First-principles data

[r2SCAN on PBEsol geometries] copper dialuminide (space group I4/mcm, #140), Mo randomly substituted for Al, 6.2 per 100 lattice sites, or 9% of the Al sites: N(EF) = 0.35 states/(eV atom)